1. Mn1 Pd6 Zn1 (P4/mmm): r2SCAN net moment 0.0 μB per atom
2. Zr2Ni3Si (R-3m): r2SCAN field gradient Vzz (Zr) 1.08 ×10²¹ V/m², field gradient's asymmetry (Zr) 0.00, quadrupole coupling size (Zr) 4.60 MHz, highest NQR line (Zr) 1.38 MHz, field gradient Vzz (Ni) -1.36 ×10²¹ V/m², field gradient's asymmetry (Ni) 0.58
3. Au1 O1 S1 Sb1 (P21): r2SCAN shifted to the HSE06 gap refractive index at long wavelengths 2.44, electronic permittivity 5.94, refractive index at 589 nm 2.62, birefringence at long wavelengths 0.140, birefringence at 589 nm 0.187, Abbe number 8.8
4. FeAs2O4 (P42/mbc): r2SCAN+U hole mass (along c) 32 m_e